Formula; Space group; System; Functional; Remark; Result
diamond cubic Si; Fd-3m; Pt on Si's site next to Se on Si's site, net spin 0 μB at charge +2 and 1 μB at charge +1; HISS; "from an extrapolated curve; such barriers missed their lab check, and real ones can be far lower"; classical barrier for electron capture at charge state +2 (configuration-coordinate diagram) 1.36 eV
monoclinic Ga₂O₃; -; V_O–N_O pair, first O site 4-coordinate by Ga, mean 2.01 Å, second O site 3-coordinate by Ga, mean 1.87 Å, spin-only moments 1 μB (charge 0) and 0 μB (charge -1), charge 0 in a higher-lying local minimum; r2SCAN; "one charge is never the lowest (negative U); such barriers missed their lab check, and real ones can be far lower"; "classical barrier for electron capture at charge state 0 (configuration-coordinate diagram) 0.02 eV; Marcus barrier for electron capture in charge state 0 0.04 eV"
HfO2; Pca21; N on O's site, on the O site with 4 Hf neighbours at a mean 2.18 Å, net spin 0 μB at charge +5 and 1 μB at charge +4, in a metastable form at charge +5; HISS; "it has rearranged away from the named sites; one charge is never the lowest (negative U); an unsure charge correction; a lower structure may be missing; such barriers missed their lab check, and real ones can be far lower"; "classical barrier to hole trapping by the defect in charge state +4, from configuration-coordinate curves 0.16 eV; Marcus barrier height for hole trapping at the defect with charge +4 0.16 eV"
HfZrO₄; Pc; Hᵢ–Mg_Hf pair, spin-polarized, total moment 1 μB at charge state -2 and 0 μB at charge state -3; HSE06; "one charge is never the lowest (negative U); the pair isn't bound at some charges; one vibration describes it poorly; from an extrapolated curve; such barriers missed their lab check, and real ones can be far lower"; "classical barrier for electron capture at charge state -2 (configuration-coordinate diagram) 0.28 eV; Marcus barrier for electron capture in charge state -2 0.01 eV"
anatase (TiO₂); -; point defect Cr_Ti, spin-polarized, total moment 2 μB at charge state +2 and 1 μB at charge state +1; r2SCAN; "the same atoms are lower as another defect; the spin is unsure; the host also self-traps holes; from an extrapolated curve; such barriers missed their lab check, and real ones can be far lower"; "classical barrier to hole trapping by the defect in charge state +1, from configuration-coordinate curves 0.18 eV; Marcus barrier height for hole trapping at the defect with charge +1 0.20 eV"
3C-SiC; F-43m; Sc on Si's site, net spin 1 μB at charge 0 and 0 μB at charge -1; HSE06; such barriers missed their lab check, and real ones can be far lower; "classical barrier for electron capture at charge state 0 (configuration-coordinate diagram) 0.70 eV; Marcus barrier for electron capture in charge state 0 0.84 eV; Marcus barrier height for hole trapping at the defect with charge -1 0.01 eV"
monoclinic ZrO₂; P2₁/c; point defect C_O, O site in a shell of 3 Zr, mean radius 2.09 Å, charge states +4 and +3 with net moments of 0 μB and 1 μB respectively; r2SCAN; "it has rearranged away from the named sites; from an extrapolated curve; such barriers missed their lab check, and real ones can be far lower"; classical barrier for electron capture at charge state +4 (configuration-coordinate diagram) 0.48 eV
corundum (Al₂O₃); -; point defect N_O, spin-polarized, total moment 0 μB at charge state +3 and 1 μB at charge state +2; HSE06; "it has rearranged away from the named sites; a lower electronic state was found; from an extrapolated curve; such barriers missed their lab check, and real ones can be far lower"; classical barrier for electron capture at charge state +3 (configuration-coordinate diagram) 0.39 eV
wurtzite AlN; -; V_Al–Ca_Al pair, spin-polarized, total moment 2 μB at charge state +2 and 1 μB at charge state +1; HISS; "the same atoms are lower as another defect; such barriers missed their lab check, and real ones can be far lower"; "classical barrier to hole trapping by the defect in charge state +1, from configuration-coordinate curves 0.03 eV; Marcus barrier height for hole trapping at the defect with charge +1 0.03 eV"
cubic GaAs; -; point defect Sb_Ga, spin-polarized, total moment 1 μB at charge state +1 and 0 μB at charge state 0; HISS; such barriers missed their lab check, and real ones can be far lower; "classical barrier for electron capture at charge state +1 (configuration-coordinate diagram) 0.14 eV; Marcus barrier for electron capture in charge state +1 0.07 eV; classical barrier to hole trapping by the defect in charge state 0, from configuration-coordinate curves 2.15 eV; Marcus barrier height for hole trapping at the defect with charge 0 2.12 eV"
monoclinic InGaZnO₄; P2/m; Zn_Ga–N_O pair, cation-ordered model, O sublattice site surrounded by 2 Ga + 2 Zn at 1.99 Å on average, spin moment 2 μB at charge +2 and 1 μB at charge +1, higher-energy local minimum at charge +1; DD-r2SCAN; "one charge is never the lowest (negative U); such barriers missed their lab check, and real ones can be far lower"; "classical barrier for electron capture at charge state +2 (configuration-coordinate diagram) 0.00 eV; Marcus barrier for electron capture in charge state +2 0.00 eV; classical barrier to hole trapping by the defect in charge state +1, from configuration-coordinate curves 0.29 eV; Marcus barrier height for hole trapping at the defect with charge +1 0.17 eV"